Computed values

Crystal; Symmetry; Case; Theory; Longest Ag–X distance (X = first-shell neighbor) [Å]; ε⊥ (normal to the (010) plane) [%]
TiAg; Pmma, orthorhombic; (010)-plane biaxial strain: +1.2%; r2SCAN; 2.944; -1.302